Calculated properties

rutile GeO2, pair made of an Al atom occupying a Ge lattice site and an O-site vacancy, charge 0, spin 1/2, about C2v symmetry, nucleus: O with 3 Ge at 1.88 to 1.90 Å, 1.9 Å from the atom with the most spin, mean of 4 alike by r2SCAN on HSE06 geometries (remark: this charge is never the stable one) → ¹⁷O quadrupole coupling constant 7.85 MHz, spin-up minus spin-down electron count in the atom's Voronoi cell 0.038 electrons
wet acid-etch step hydrolysing the Al-O bond of Al(OH)2(H2O)-OSi(OH)3, a cluster model of Al silicate, with H3O⁺ in water, 3 more waters included explicitly, 1 mol dm⁻³ etchant, proceeds by hydrolysis by LC-ωPBE-D3(BJ)/SMD//B3LYP-D4 (remark: this method missed its lab check; the metal has fewer neighbors than in many solids, so may react far more easily than its film; the metal may hold too few waters; ωB97M-V's barriers on metals are below measured ones; forms with a further bridge, which can be much lower, were left out) → largest free energy barrier at 25 °C measured from the reactants or any preceding minimum 43.6 kJ/mol, log10 of the per-bond transition state theory rate in s⁻¹ at 25 °C in 1 M etchant 5.1
Ge-O bond breaking by HF(aq) in SiGe modeled as a GeH2(SiH3)-OH cluster, extra explicit waters: 3, etchant: 1 M, mechanism: associative by ωB97M-V/C-PCM//B3LYP-D4 (remark: this method missed its lab check; the change with temperature is unreliable) → log10 of the per-bond transition state theory rate in s⁻¹ at 80 °C in 1 M etchant 1.4
fluorinated β-Ga2O3(010) with 11.6×10¹⁴ F/cm², ligand transfer F* + CH3COCl → Cl* + CH3COF, which hands Cl to a top Ga atom (originally bonded to 3 F and 2 O), surface unit cell of 1.37 nm² by rev-vdW-DF2//r2SCAN+rVV10 (remark: r2SCAN+rVV10 missed its lab check on barriers; a lower path may exist; the barrier may be largely the molecule's release from another site; the saddle covers only part of the step; the surface is metastable, as it has a lower form) → intrinsic barrier from the adsorbed state 0.29 eV, TS energy relative to separated reactants -0.68 eV
amorphous In-Ga-Zn-O (In:Ga:Zn = 4:1:1), In atom (bonded to 6 O; 3.51 Å from the defect) at an O vacancy (charge +2; the missing O was bonded to 2 In and 1 Ga; nearest metals In at 2.5 Å, Ga at 2.6 Å, In at 2.6 Å, In at 3.2 Å and In at 3.5 Å) by DFT (r2SCAN) (remark: not checked against measurements; a learned potential made the glass; without the cell's charged background, about 0.2 eV higher per unit of positive charge; with the core hole its sign may differ) → initial-state contribution to the In 1s binding energy shift from the average over In atoms in the defect-free film -0.14 eV, In 1s binding energy shift without final-state effects, relative to the same atom in the absence of the defect -0.11 eV
wurtzite ZnO (P63mc), Ag on Zn's site next to Mg on Zn's site, charge +1, spin 1, about C1 symmetry, nucleus: Zn with 4 O at 1.95 to 2.01 Å, 3.41 Å from the atom with the most spin by PBEsol on HSE06 geometries (remark: the isotropic part lacks core polarization) → isotropic hyperfine coupling constant of ⁶⁷Zn -4.29 MHz, axial hyperfine parameter b(⁶⁷Zn) (where A∥ = a + 2b) -0.74 MHz
hydroxylated monoclinic ZrO2(-111), with 4.5 bridging OH per nm², surface O atom (bonded to H and Zr, and to Al of the adsorbate; 0.8 Å above the adsorbate-free surface's top heavy atom) beside intact adsorbed AlCl3, coverage 0.75 per nm² by r2SCAN on r2SCAN+rVV10 geometries (remark: a bond of the surface opens) → ground-state Bader charge of O -1.42 e, final-state partial charge on O from Bader analysis, including the charge of the core hole -1.02 e
RhAl (Pm-3m), In migration by the vacancy mechanism, on Al's site, paired with a vacancy of Al by RPBE on r2SCAN geometries (remark: not checked against measurements) → binding energy of the solute–vacancy pair (positive values mean binding) 0.18 eV
bare Cu(110), ordered monolayer of the carboxylic acid C9H18O2 (R-COOH → RCOO* + ½ H2, R = octyl), 4.46 molecules per nm², 2 per cell by rev-vdW-DF2 (remark: this kind of calculation missed its lab check) → molecular layer thickness, taken as the vertical distance from the uncoated surface's top atom to the layer's top atom, H not counted 11.1 Å
SiH3CH3 adsorbed on the Si-terminated (10-12) face of TaSi2 after preadsorption of 3.9 N(CH3)2 species per nm², 1.53 nm² surface supercell by r2SCAN+rVV10//rev-vdW-DF2 (remark: a rough estimate, and no saddle) → barrier to passage of the molecule through the surface layer, measured from the gas phase 0.15 eV
Hf(NH3)I4* dissociation into HfI4* and NH3* on the Hf/N-terminated HfN(100) surface by harmonic transition-state theory on optB88-vdW//rev-vdW-DF2 (remark: the same calculation in rev-vdW-DF2 missed its lab check on barriers; only an estimate, as no saddle converged) → 200 °C forward rate constant, log10(k/s⁻¹) 5.0, 300 °C forward rate constant, log10(k/s⁻¹) 6.7, 400 °C forward rate constant, log10(k/s⁻¹) 7.9, log10 k_b (s⁻¹ per site, unit coverages) at 300 °C 5.7
bare AlN (10-10) substrate, C atom (in C12H10Co2O6; bonded to O, C and 2 Co) of reacted dicobalt hexacarbonyl tert-butylacetylene (rearranged), adsorbed at a surface density of 0.59 × 10¹⁴ per cm² by r2SCAN ΔSCF on r2SCAN+rVV10 geometries (remark: not checked against measurements; other products may be lower) → initial-state part of the C 1s shift (relative to C bonded to O and Co in gaseous CCTBA, a mean over 6 such atoms) -0.12 eV
LaCl3(10-10), reaction La(OH)* + 2 Cl* → La vacancy + LaCl2(OH)(g) at a top La atom (originally bonded to 8 Cl), 1.96 nm² cell by HSE06-D3(BJ)//r2SCAN+rVV10 (remark: not checked against measurements) → energy required for desorption of the etch product 5.18 eV
polar orthorhombic (Pca21) Hf0.5Zr0.5O2 with Lu on 6.25% of the cation sites and compensating vacancies on 1.56% of the O sites, (111) film at +2% biaxial strain, one quasi-random Hf15Zr15Lu2O63 cell, uniform polarization reversal through the tetragonal structure by r2SCAN+rVV10 → V/N_cation at the transition state 34.19 Å^3, theoretical energy gap (at the transition state) 4.09 eV
formation of SiH2Cl* and H* from SiH3Cl* on the Co/Si-terminated CoSi(100) slab with CO preadsorbed at a surface density of 3.4 nm⁻², 1.17 nm² surface supercell by optB88-vdW//rev-vdW-DF2 (remark: the same calculation in rev-vdW-DF2 missed its lab check on clean surfaces' barriers; the clean surface's value is doubtful) → ΔE_a,app (covered − clean), with gas-phase reference states -0.14 eV
zircon (ZrSiO4), Ag interstitial, chemical potentials referenced to the elemental phases by r2SCAN with HSE06 band edges (remark: a lower state may be missing; not checked against measurements) → ΔH_f (E_F = E_VBM + E_g/2) 4.90 eV, favoured charge state with the Fermi energy at the middle of the band gap 1 e
gaseous Mo(iPrCp)2H, name: hydridobis(isopropylcyclopentadienyl)molybdenum by binary-encounter-Bethe (BEB) theory on G0W0 levels//ωB97X-D3(BJ) (remark: not checked against measurements) → 8 eV total electron ionisation (EI) cross-section 0.899 Å², 10 eV total electron ionisation (EI) cross-section 2.63 Å², 12 eV total electron ionisation (EI) cross-section 5.13 Å², 15 eV total electron ionisation (EI) cross-section 11.0 Å², 20 eV total electron ionisation (EI) cross-section 22.0 Å², 30 eV total electron ionisation (EI) cross-section 37.1 Å²
COH_ads on rhodium (100) by r2SCAN+rVV10//rev-vdW-DF2 (remark: the same calculation in rev-vdW-DF2 missed its lab check) → formation energy relative to CH4(g), H2O(g) and H2(g) 0.79 eV
amorphous In-Ga-Zn oxide (In:Ga:Zn = 5:1:6), O atom (of a hydroxyl; neighbours In at 2.24 Å (which has 6 O), In at 2.28 Å (6 O), In at 2.34 Å (6 O); H at 0.996 Å; 1.0 Å from the defect) at interstitial H (charge +1; as a hydroxyl; nearest metals Zn at 2.4 Å, In at 2.5 Å, In at 2.6 Å, In at 2.7 Å and In at 3.0 Å) by DFT (r2SCAN) (remark: not checked against measurements; a learned potential made the glass; the structure isn't a minimum in HSE06; without the cell's charged background, about 0.2 eV higher per unit of positive charge; with the core hole its sign may differ) → initial-state contribution to the O 1s binding energy shift from the average over O atoms in the defect-free film 0.61 eV, O 1s binding energy shift without final-state effects, relative to the same atom in the absence of the defect 1.05 eV
B on Ni's site in amorphous Ni60Nb40, mean over sites by RPBE on r2SCAN geometries (remark: not checked against measurements; a learned potential made the glass; only 2 sites gave a value; sites were chosen for an easy hop of the host's atom) → migration barrier into a neighboring Ni vacancy 0.47 eV
gas-phase ligand exchange between AlHF2 and BH3 to form AlH2F and BH2F by r2SCAN-D4//ωB97X-D3(BJ) (remark: not checked against measurements) → H(products) − H(reactants) at 298 K 36.4 kJ/mol
polar orthorhombic Hf0.5Zr0.5O2(001) thin film (space group Pca2_1) with silicon-terminated CoSi2(001) top and bottom electrodes shorted together, 8 cation planes thick, ordered alloy, fluorite-type CoSi2 strained to fit the film, abrupt single-domain model, polarization counted from cubic fluorite, with 1/2 O added and 1/2 H added for each outermost cation at its top interface, polarized away from the top interface, planes counted from the interface that the polarization points away from by r2SCAN+rVV10 (remark: not checked against measurements; the electrode is strained by up to 5.1%; an electrode reconstructed) → mean cation Bader charge q_Bader in cation plane 7 2.67 e, mean cation Bader charge q_Bader in cation plane 8 2.34 e
a bilayer of GaSe-type GaInS2 (S-Ga-In-S from the bottom) on GaSe-type GaInS2 (S-In-Ga-S from the bottom) sliding from AbbA BaaB to AbbA CbbC stacking, sites lettered from the bottom, anions in capitals by DFT (LDA) (remark: not checked against measurements; the LDA lacks long-range dispersion) → interlayer binding energy (in AbbA CbbC stacking) 9.16 meV/Å²
Ge (Fd-3m), ordered alloy formed by replacing 1 out of every 16 Ge atoms with P, neutral Ge15P supercell, space group F-43m by RPBE → average lattice constant a (per host unit cell) 5.819 Å